PET-MAD-S 1.6+D3(BJ) (machine-learned potential) predicts that AgCd2GaS4 [I-42m] has a GH of 17.06 GPa, an E_VRH of 47.02 GPa, an elastic modulus C11 of 81.03 GPa, an elastic modulus C12 of 58.16 GPa, an elastic modulus C13 of 57.53 GPa and an elastic modulus C33 of 71.04 GPa. PET-OMat-S (machine-learned potential) gives HgIn4P4S [R3m] a GH of 27.99 GPa, an E_VRH of 72.02 GPa, an elastic modulus C11 of 98.20 GPa, an elastic modulus C12 of 35.84 GPa, an elastic modulus C13 of 31.92 GPa and an elastic modulus C33 of 110.3 GPa. PET-MAD-S 1.6 (machine-learned potential) gives MgZn3S2Se2 [Pmm2] (on the lattice of CdZn3S2Se2) a GH of 28.29 GPa, an E_VRH of 72.80 GPa, a ν_VRH of 0.287, a polycrystalline longitudinal elastic wave velocity vl of 4.812 km s⁻¹, a transverse acoustic velocity vT in polycrystalline form of 2.631 km s⁻¹ and a Debye temperature derived from elastic moduli of 309.5 K. SevenNet-0 (machine-learned potential) predicts that PbCdSn2Te4 [I4/mmm] has a GH of 18.80 GPa, an E_VRH of 48.68 GPa, an elastic modulus C11 of 92.11 GPa, an elastic modulus C12 of 13.12 GPa, an elastic modulus C13 of 13.38 GPa and an elastic modulus C33 of 91.82 GPa. MACE-MPA-0 (machine-learned potential) gives CuHgInTe3 [Cm] a GH of 15.35 GPa, an E_VRH of 40.87 GPa, a ν_VRH of 0.332, a polycrystalline longitudinal elastic wave velocity vl of 3.096 km s⁻¹, a transverse acoustic velocity vT in polycrystalline form of 1.554 km s⁻¹ and a Debye temperature derived from elastic moduli of 161.5 K. SevenNet-0 (machine-learned potential) gives LiSb3O8 [C2/m] a GH of 20.51 GPa, an E_VRH of 50.17 GPa, a ν_VRH of 0.223, a polycrystalline longitudinal elastic wave velocity vl of 3.488 km s⁻¹, a transverse acoustic velocity vT in polycrystalline form of 2.084 km s⁻¹ and a Debye temperature derived from elastic moduli of 280.6 K. PET-OMat-S (machine-learned potential) gives IrCoNi4Al6 [I4mm] a GH of 66.34 GPa, an E_VRH of 175.9 GPa, an elastic modulus C11 of 291.0 GPa, an elastic modulus C12 of 59.21 GPa, an elastic modulus C13 of 152.7 GPa and an elastic modulus C33 of 207.2 GPa. r²SCAN gives ZrSi3C4 [Amm2] (on the lattice of TiSi3C4) a GH of 88.05 GPa, an E_VRH of 236.2 GPa, a ν_VRH of 0.341, a polycrystalline longitudinal elastic wave velocity vl of 9.316 km s⁻¹ and a transverse acoustic velocity vT in polycrystalline form of 4.575 km s⁻¹.